DFT results

ReTcO₄ (space group P2/c, monoclinic) by r2SCAN meta-GGA → total magnetic moment per atom 0.00 μB/atom
LaAgOSe (space group R3̄m, rhombohedral) by r2SCAN meta-GGA → total magnetic moment per atom 0.00 μB/atom
Ba₂HgAs₂ (space group Cmc2₁, orthorhombic) by r2SCAN meta-GGA → total magnetic moment per atom 0.00 μB/atom
Re₃B (space group Cmcm, orthorhombic) by r2SCAN meta-GGA → total magnetic moment per atom 0.00 μB/atom
BiSbO₃ (space group Imma, orthorhombic) by GGA-PBE → total magnetic moment per atom 0.00 μB/atom
TaNb2Sn (space group Ama2) by GGA-PBE → total magnetic moment per atom 0.00 μB/atom
CePt₃B (space group P4mm, tetragonal) by GGA-PBE → total magnetic moment per atom 0.13 μB/atom
MoOF₂ (space group Imma, orthorhombic) by r2SCAN+U → total magnetic moment per atom 0.50 μB/atom
H30Si14C6O25 (space group P-6) by r2SCAN+rVV10 → total magnetic moment per atom 0.00 μB/atom
La2Sb (space group I4/mmm) by GGA-PBE → total magnetic moment per atom 0.00 μB/atom
Y2Bi2Th3O12 (space group I4/mmm) by r2SCAN+rVV10 → total magnetic moment per atom 0.00 μB/atom
KSbO (space group P2₁/m, monoclinic) by vdW-DF3-opt2 → total magnetic moment per atom 0.00 μB/atom
Th₂AsON (space group Cmmm, orthorhombic) by r2SCAN meta-GGA → total magnetic moment per atom 0.00 μB/atom
V2FeBeP2 (space group Pccm) by r2SCAN+rVV10 → total magnetic moment per atom 0.00 μB/atom
Re₄CoAl₃ (space group P4/mmm, tetragonal) by r2SCAN meta-GGA → total magnetic moment per atom 0.04 μB/atom
V₃CAs (space group Pnma, orthorhombic) by r2SCAN meta-GGA → total magnetic moment per atom 0.00 μB/atom
Re₂O₇ (dirhenium heptoxide) (space group C2/m, monoclinic) by r2SCAN+rVV10 → total magnetic moment per atom 0.00 μB/atom
AgVO₃ (silver vanadium trioxide) (space group Pbcm, orthorhombic) by GGA-PBE → total magnetic moment per atom 0.00 μB/atom
La₂Nd₃Ta₅O₂₀ (space group Cmc2₁, orthorhombic) by r2SCAN+rVV10 (remark: 4f moments left out) → total magnetic moment per atom 0.00 μB/atom
Cs₂MnAt₄ (space group I4̄2m, tetragonal) by r2SCAN+rVV10 (remark: the magnetic order is undecided) → total magnetic moment per atom 0.71 μB/atom
KBiS₂ (potassium bismuth disulfide) (space group Fd3̄m, cubic) by r2SCAN meta-GGA → total magnetic moment per atom 0.00 μB/atom
CsFe2TeSe2 (space group Cmcm) by r2SCANh → total magnetic moment per atom 0.00 μB/atom
Ba₈Ni (space group P6̄m2, hexagonal) by r2SCAN meta-GGA → total magnetic moment per atom 0.00 μB/atom
Eu₂GaSi₃ (space group P3̄m1, trigonal) by r2SCAN meta-GGA → total magnetic moment per atom 0.00 μB/atom